DFT results

With HSE06 hybrid DFT, we obtain for a native O interstitial complexed with a Si dopant on a Zr site in baddeleyite (zirconium oxide) (charge +1, spin 1/2, about C1 symmetry, nucleus: O with 1 O at 1.32 Å and 2 Zr at 2.24 to 2.55 Å, 1.32 Å from the atom with the most spin) an a<sub>iso</sub>(¹⁷O) of -29.2 MHz, a ¹⁷O dipolar hyperfine coupling T (A∥ = a<sub>iso</sub> + 2T) of -63.5 MHz, an e²qQ/h for ¹⁷O of -15.0 MHz, a nuclear quadrupole coupling asymmetry η of 0.81, a N↑ − N↓ in the atom's Voronoi cell of 0.352 electrons and a l = 0 projected spin population in the atom's PAW sphere of 0.006 electrons. Calculations on a Li dopant on a Mg site complexed with a B dopant on a Mg site in rock-salt magnesia (charge +1, spin 1/2, about Cs symmetry, nucleus: O with 6 Mg at 2.08 to 2.14 Å, 2.89 Å from the atom with the most spin, mean of 2 alike) with PBEsol on HSE06 geometries (remark: HSE06, which gave the structure, may spread the hole too far) yield an a<sub>iso</sub>(¹⁷O) of -1.33 MHz, a ¹⁷O dipolar hyperfine coupling T (A∥ = a<sub>iso</sub> + 2T) of -6.45 MHz, an e²qQ/h for ¹⁷O of -0.70 MHz and a N↑ − N↓ in the atom's Voronoi cell of 0.040 electrons. With r2SCAN on HSE06 geometries, we obtain for the N interstitial complexed with a Zr dopant on a Hf site in monoclinic hafnium dioxide (charge +2, spin 1/2, about C1 symmetry, nucleus: O with 3 Hf at 2.08 to 2.26 Å and 1 Zr at 2.20 Å, 2.42 Å from the atom with the most spin) (remark: in a test radical the isotropic part was over 25% off the all-electron value) an a<sub>iso</sub>(¹⁷O) of -13.5 MHz and a ¹⁷O dipolar hyperfine coupling T (A∥ = a<sub>iso</sub> + 2T) of -3.83 MHz. With r2SCAN on HSE06 geometries, we obtain for Mg on Al's site in alpha-Al2O3 in R-3c (charge +1, spin 1, about C1 symmetry, nucleus: O with 4 Al at 1.88 to 2.04 Å, 7.21 Å from the atom with the most spin) (remark: in a test radical the isotropic part was over 25% off the all-electron value) an a<sub>iso</sub>(¹⁷O) of -14.9 MHz and a ¹⁷O dipolar hyperfine coupling T (A∥ = a<sub>iso</sub> + 2T) of -16.1 MHz. Calculations on Au on Ga's site in beta-Ga2O3 in C2/m (charge +1, spin 1/2, on the Ga site with 6 O at a mean 2.00 Å, about C1 symmetry, nucleus: O with 3 Ga at 1.92 to 2.15 Å and 1 Au at 2.03 Å, 2.03 Å from the atom with the most spin) with HSE06 hybrid DFT yield an a<sub>iso</sub>(¹⁷O) of -12.9 MHz, a ¹⁷O dipolar hyperfine coupling T (A∥ = a<sub>iso</sub> + 2T) of -5.54 MHz, an e²qQ/h for ¹⁷O of -5.87 MHz, a nuclear quadrupole coupling asymmetry η of 0.43, a N↑ − N↓ in the atom's Voronoi cell of 0.028 electrons and a l = 0 projected spin population in the atom's PAW sphere of 0.002 electrons. With HSE06 hybrid DFT, we obtain for Si on Hf's site next to interstitial O in HfZrO4 in Pc (polar orthorhombic phase, Hf and Zr in alternate (001) planes, charge +1, spin 1/2, about C1 symmetry, nucleus: O with 1 Si at 1.80 Å, 2 Zr at 2.12 to 2.79 Å and 1 Hf at 2.31 Å, 2.49 Å from the atom with the most spin) (remark: this charge is never the stable one) an a<sub>iso</sub>(¹⁷O) of -4.60 MHz, a ¹⁷O dipolar hyperfine coupling T (A∥ = a<sub>iso</sub> + 2T) of -3.23 MHz, an e²qQ/h for ¹⁷O of -3.28 MHz, a nuclear quadrupole coupling asymmetry η of 0.08, a N↑ − N↓ in the atom's Voronoi cell of 0.017 electrons and a l = 0 projected spin population in the atom's PAW sphere of 0.001 electrons.